Calculated properties

Au₆Bi₃Te₂Se (Cm) was studied in GGA-PBEsol, where its ΘD (elastic) equals 151.0 K.
Cd₂ZnO₃ (Cc) (at a pressure of 2.5 GPa) was studied in r²SCAN50, where its calculated minimum direct energy gap equals 4.400 eV.
Within GGA-PBEsol, tetragonal platinum(II) oxide is found to have a bulk modulus B0 of 215 GPa.
Si₅C₃Ge₂ (I4̄m2) (-0.8% (001) biaxial strain) was studied in GGA-PBEsol, where its lattice parameter along the a axis equals 3.305 Å, its c lattice constant equals 25.06 Å, its density equals 3.904 g/cm³, its avg. NN distance rNN equals 2.039 Å, its minimum distance from C to its nearest neighbors equals 1.929 Å and its maximum first-shell bond length around carbon equals 1.947 Å.
Within GGA-PBEsol, Sr₂InNbO₆ (Fm3̄m) (remark: without LO-TO splitting) is found to have a highest phonon wavenumber at q = 0 (without LO–TO splitting) of 848 1/cm.
Ca₂CN₂Cl₂ (C2/m) was studied in HSE, where its calculated band-gap energy equals 6.00 eV.
AgF (silver fluoride) (P6₃/mmc) (-1.2% (0001) biaxial strain) was studied in LDA (remark: doubtful: it relaxed to a cell whose proportions differ from the given one's by over 8%), where its electronic density of states near the Fermi level (within about 0.2 eV) equals 0.267 states/eV per atom, its mean Fermi speed equals 1.492 10⁵ m/s, its elastic strain energy equals 1.535 meV atom⁻¹ and its direction-averaged in-plane stress σip (positive for tension) equals -1.248 GPa.
MoReS₃Te (P3m1) was studied in rVV10 (remark: without LO-TO splitting), where its highest phonon wavenumber at q = 0 (without LO–TO splitting) equals 429 1/cm.